First-principles data

Within HSE06, a (100)-oriented surface of CaMgPd (Pnma) (d_slab = 14.5 Å) is found to have an electronic density of states near the Fermi level (within about 0.2 eV) of 0.350 states/eV per atom.

Within GGA-PBEsol, Rh₃Al₂Pt₂₂ (P1) (pair in the far arrangement) (remark: doubtful: the reference from which the result counts may be unsound) is found to have a pair interaction energy (negative = attractive) of 0.273 eV.

Within PBEsol+DMFT, IrCo₂Pt (P4/nmm) is found to have a largest screened d-shell local moment in the paramagnetic phase of 0.836 μ_B and a max. instantaneous d moment of 1.665 μ_B.

A 2D form of InGa₂Te₃ (Cm) (2-layer-thick film) was studied in HSE06+D3(BJ), where its electron affinity (EA) equals 3.5 eV.

Within r²SCAN, Sn substituting for Ge in CuInGeO4 (Cc) (1 in 4) is found to have a cell parameter a of 6.597 angstrom, a unit-cell edge length b of 10.36 angstrom, a c lattice constant of 6.310 angstrom, an average distance from the impurity site to the 4 nearest atoms of 1.980 angstrom and a lattice volume change on a per-atom basis of 1.326 %.

A neutral La-on-Al antisite in La2Ru2Al (Immm) (35-atom cell) was studied in r²SCAN, where its average outward movement of the atoms coordinating the defect site equals 0.221 angstrom and its displacement d_max of the most displaced host atom equals 0.259 angstrom.

A neutral missing As atom (next to 2 Nb and 4 Ta) in ordered Ta₀.₅Nb₀.₅As (Imm2) (biaxial ε∥ = -2.4% on (001) ≡ {001}_tet, 36 atoms/cell, μi from the pure elements) was studied in HSE06 (remark: doubtful: it includes the strain energy of another functional's geometry), where its energy of formation equals 4.3 eV.

Substitutional Nb on the Ti site (next to 2 Al, 12 Co and 2 Ti) in Ti₂TaCo₈Al (Pmm2) (1-in-4 replacement) was studied in GGA-PBEsol, where its electronic density of states near the Fermi level (within about 0.4 eV) equals 1.366 states/eV per atom, its near-EF spin polarization equals -12.02 %, its net μ_spin per cell equals 4.463 μ_B and its maximum spin magnetic moment on a single atom equals 0.345 μ_B.

Within GGA-PBEsol, substitutional Cd on the Al site in MgLaPt₄Al₂ (R-3m) (1-in-8 replacement) is found to have an electronic density of states near the Fermi level (within about 0.4 eV) of 0.395 states/eV per atom.

Within LDA+U, a 2D form of CrGe₂F₆ (P-1) (1L) is found to have an electron affinity (EA) of 2.7 eV.

Within r²SCAN, the (010) surface of FeCo5Al6 (Cmmm) (6.0 Å film) is found to have a surface energy σ of 2.4 J/m^2.

Substitutional Cl on the Se site in FrLiHgSe₂ (I-4m2) (1-in-10 replacement) was studied in r²SCAN, where its substitutional energy equals -0.2 eV.

A (100)-oriented surface of Ba₂IrO₄ (I4/mmm) (d_slab = 10.0 Å) was studied in LDA, where its vacuum work function equals 3.1 eV.

A neutral missing Si atom (site 6 of 9) in ordered Sn₀.₃₁₂₅Ge₀.₁₂₅Si₀.₅₆₂₅ (P1) (32 atoms/cell) was studied in HSE06, where its calculated highest occupied to lowest unoccupied eigenvalue gap equals 0.000 eV.

A (11-20)-oriented surface of Mg₄Ag₃Sn (R-3m) (d_slab = 9.5 Å) was studied in HSE06, where its vacuum work function equals 4.0 eV.

A 2D form of Sb₂S₂Te (R3m) (2-layer-thick film) was studied in PBEsol+D3(BJ)-ATM, where its harmonic average of the effective mass of holes over crystal directions equals 0.640 m_e.

Within r²SCAN, the (001) surface of KBr3 (P-1) (7.0 Å film) is found to have an electron affinity (EA) of 3.9 eV.

Within GGA-PBEsol, a neutral missing Al atom (next to 8 Al and 4 Ta) in TiTaAl₄ (I-4m2) (24-atom supercell, elemental reference states) is found to have an energy of formation of 1.7 eV.

A neutral missing Al atom (13-fold site) in Co₃CuAl₄ (P4/mmm) (32-atom supercell, elemental reference states) was studied in LDA (remark: doubtful: it includes the strain energy of another functional's geometry), where its energy of formation equals 2.8 eV.

Substitutional Zn on the Al site in AgAlSSe (I2₁2₁2₁) (1-in-8 replacement) was studied in r²SCAN, where its cell parameter a equals 5.747 angstrom, its unit-cell edge length b equals 5.930 angstrom, its c lattice constant equals 10.72 angstrom, its average distance from the impurity site to the 4 nearest atoms equals 2.379 angstrom and its lattice volume change on a per-atom basis equals 0.027 %.

A (010)-oriented surface of NbWMo₄ (Cmm2) (d_slab = 6.7 Å) was studied in GGA-PBEsol, where its electronic density of states near the Fermi level (within about 0.2 eV) equals 0.923 states/eV per atom.

A 2D form of ScSbSe₃ (P2₁/m) (1L) was studied in vdW-DF-C09 (remark: doubtful: it includes the strain energy of another functional's geometry), where its heat of formation equals -1.0 eV per atom.

Within r²SCAN, substitutional Sc on the Hf site in HfPd₆Al (P4/mmm) (1-in-4 replacement) is found to have a cell parameter a of 3.942 angstrom, a c lattice constant of 7.792 angstrom, an average distance from the impurity site to the 12 nearest atoms of 2.811 angstrom and a lattice volume change on a per-atom basis of -0.126 %.

A (10-10)-oriented surface of LaScNiP₂ (P6₃mc) (d_slab = 6.9 Å) was studied in GGA-PBEsol, where its vacuum work function equals 3.4 eV.

Substitutional Ge on the As site in In₄AlP₃As₂ (Cm) (1-in-6 replacement) was studied in GGA-PBEsol (remark: doubtful), where its substitutional energy equals 1.4 eV.

Within r²SCAN, a (010)-oriented surface of Ba₃Al₄ (Immm) (d_slab = 12.7 Å) is found to have an electronic density of states near the Fermi level (within about 0.2 eV) of 0.775 states/eV per atom.

Within HSE06, a neutral As-on-Al antisite (site 2 of 2) in In3AlAs4 (Pm) (32-atom cell) is found to have a calculated highest occupied to lowest unoccupied eigenvalue gap of 0.000 eV.

BaPdSi (P2₁3) was studied in GGA-PBEsol, where its electronic density of states near the Fermi level (within about 0.4 eV) equals 0.344 states/eV per atom.

Within PET-MAD-S 1.6 (machine-learned potential), Zr₂TiGe₂ (P4/mbm) is found to have a lowest zone-center optical phonon frequency (negative if imaginary) of 102.4 cm-1.

I substituting for Se (site 1 of 5) in Hf3ZrS3Se5 (P1) (1 in 10) was studied in LDA (remark: doubtful: it includes the strain energy of another functional's geometry), where its substitutional energy equals -0.1 eV.

LiCu₃TiTe₄ (P-43m) was studied in r²SCAN, where its cell volume per atom equals 25 Å³ per atom.

Within optB88-vdW, a (11-20)-oriented surface of Mg₂CdZnTe₄ (R3m) (d_slab = 11.2 Å) (remark: doubtful: it includes the strain energy of another functional's geometry) is found to have a surface energy σ of 0.4 J/m^2.